compound & symmetry & system & theory & remark & result \\
\hline
Ru$_2$CoBa$_3$O$_9$ (001) & Cmcm, no. 63 & outermost layer half a plane of Co, subsurface BaO$_3$ & r²SCAN+U & - & surface energy 1.02 J/m² \\
PbHgP$_{14}$ & Pnma, no. 62 & C-on-P substitution ($\mathrm{C_{P}}$), direct coordinates 0.09 0.25 0.39, Wyckoff symbol 4c & HSE06 & - & transition level above valence band (0/-1) 0.64 eV; transition level below conduction band (0/-1) 1.40 eV \\
Sc2TeSe2 & Immm & Te on Se's site, in the growth that favours it most & r²SCAN+rVV10 with HSE06 band edges & - & formation energy with Fermi level at valence band top (charge +2) 1.09 eV; formation energy with Fermi level at valence band top (charge +1) 0.54 eV; formation energy with Fermi level at valence band top (charge 0) 0.14 eV \\
CdCu$_2$GeTe$_3$S & Cm, no. 8 & Te-site vacancy ($\mathrm{V_{Te}}$), Wyckoff position 2a at (0.63, 0, 0.19), chemical potentials most favourable to the defect & r²SCAN+rVV10 with HSE06 band edges & further charges may be stable & formation energy with Fermi level at valence band top (charge 0) 1.70 eV \\
Cu3As0.25Fe0.75S4 & I-42m & random alloy & r2SCAN & - & mean sizes of spin moments in atomic spheres (Cu) 0.12 μB; mean sizes of spin moments in atomic spheres (Fe) 3.28 μB \\
Cd3ZnTe4 & I-42m & Cd on Zn's site, in the growth that favours it most & r²SCAN+rVV10 with HSE06 band edges & - & formation energy with Fermi level at valence band top (charge 0) 0.03 eV \\
AlGaF$_6$ & R$\bar{3}$, no. 148 & Si-on-Al substitution ($\mathrm{Si_{Al}}$) & r²SCAN with HSE06 band edges & further charges may be stable & emission width at 300 K (hole capture at charge 0) 1.00 eV \\
MgHgSe2 & R3m & neutral Hg vacancy, Hg-rich & r²SCAN+rVV10 & - & change of net moment 0.0 μB \\
AlAu$_2$ (021) & Pnnm, no. 58 & outermost layer AlAu2, subsurface Au & r2SCAN & - & tensile surface stress averaged over directions 0.9 N/m \\
Pu$_2$NaK$_3$O$_6$ & C2/c, no. 15 & diffusion of interstitial Na, ion charge: 1, path: the easiest that leads in all three directions & r²SCAN on a learned potential's paths & - & migration barrier in all three directions 0.87 eV \\
VTi$_3$C$_3$ (010) & Cmcm, no. 63 & outermost layer V, subsurface Ti$_2$C$_3$ & r2SCAN & - & outer atoms move out from slab middle (V) -0.65 Å \\
YLa$_3$S$_4$ & C2/m, no. 12 & diffusion of interstitial S, path: the easiest that leads in all three directions & r²SCAN on a learned potential's paths & - & migration barrier in all three directions 1.39 eV \\
α-Ge & - & Zn on a lattice site ($\mathrm{Zn_{Ge}}$) & r²SCAN with HSE06 band edges & further charges may be stable & unpaired electrons (charge -1) 1; unpaired electrons (charge -2) 0.00 \\
SnNi$_2$Y$_2$ (011) & Immm, no. 71 & outermost layer half a plane of Sn, subsurface YNi & r2SCAN & - & work function 4.19 eV \\
Ca2B6O11 & P21/c & C on O's site, site 4e at 0.11 0.64 0.03, in the growth that favours it most & r²SCAN with HSE06 band edges & further charges may be stable & formation energy with Fermi level in mid gap 3.90 eV \\
Al$_7$YN$_8$ & Cm, no. 8 & N interstitial ($\mathrm{N_{i}}$) & r²SCAN with HSE06 band edges & - & zero phonon line (hole capture at charge -1) 2.46 eV; relaxation energy (hole capture at charge -1) 0.84 eV; mean phonon energy (hole capture at charge -1) 81 meV; lower bound on the Huang Rhys factor (hole capture at charge -1) 10.3; classical barrier to nonradiative capture (hole capture at charge -1) 0.79 eV; emission peak if radiative (hole capture at charge -1) 1.63 eV \\